Hg2SiS4(1 0 1) slab (space group I-42m), film thickness 5.0 Å by HSE06 -> calculated smallest direct gap 3.431 eV
BeZn3Te4(1 0 0) slab (space group I-42m), film thickness 6.0 Å by HISS -> calculated smallest direct gap 1.461 eV
vacancy-ordered double perovskite K2TiCl6 (space group Fm-3m), (111) surface, 11.2 Å film by r2SCAN+rVV10 -> calculated smallest direct gap 2.470 eV
ordered InP0.8As0.2 (space group I-4) by r2SCAN -> calculated smallest direct gap 0.842 eV
LiBaGaP2 (space group C2/m), (100) surface, 16.2 Å film by HSE12 -> calculated smallest direct gap 1.420 eV
SnSi3C2Ge2 (space group Fmm2), (110) surface, 9.8 Å film by HSE06 -> calculated smallest direct gap 0.478 eV
MgHg4STe4 (space group I-4m2), (100) surface, 6.8 Å film by r2SCAN+D3(BJ)-ATM -> calculated smallest direct gap 0.916 eV
NbPo2H (space group R3m) by HSE06+D3 -> calculated smallest direct gap 1.640 eV
CdSnCl6(10-10) slab (space group R-3), film thickness 9.0 Å by PBEsol -> calculated smallest direct gap 1.451 eV
BiSO3F(0 1 0) slab (space group P21/m), film thickness 3.5 Å by HSE12+SOC -> calculated smallest direct gap 3.158 eV
Sr4SbBr5(0 1 0) slab (space group C2/m), film thickness 4.6 Å by HISS -> calculated smallest direct gap 2.294 eV
ordered GaP0.75Sb0.25(0 1 0) slab (space group Cm), film thickness 7.9 Å by HSE06 -> calculated smallest direct gap 2.085 eV